DFT results

Compound, Space group, Method, Superconducting temperature by isotropic Eliashberg theory [K], lab value
Ra2Pt, P-3m1, isotropic Eliashberg theory in PBEsol, 0.0, -
Be₄LaLiC₄, P4/mmm, isotropic Eliashberg theory in PBEsol, 9.6, -
zirconium silicon sulfide (ZrSiS), I4/mmm, isotropic Eliashberg theory in PBEsol, 0.0, -
MoTi₃C₄, R3̄m, isotropic Eliashberg theory in PBEsol, 6.7, -
GaZr₃H, Pm3̄m, isotropic Eliashberg theory in PBEsol, 3.1, -
Hg₃Zr, Pm3̄m, isotropic Eliashberg theory in PBEsol, 0.9, superconducting temperature = 3.28 K
BeY₂Ge₂, P4/mbm, isotropic Eliashberg theory in PBEsol, 0.1, -
AgPd₂H₂, P3m1, isotropic Eliashberg theory in r2SCAN, 0.5, -
TaRu3H, Pm-3m, isotropic Eliashberg theory in PBEsol, 3.8, -
LuAgPb, F-43m, isotropic Eliashberg theory in PBEsol, 0.0, -
TcSc₂Si, Fm3̄m, isotropic Eliashberg theory in PBEsol, 0.2, -
Ru₂NbLi, Fm3̄m, isotropic Eliashberg theory in PBEsol, 7.2, -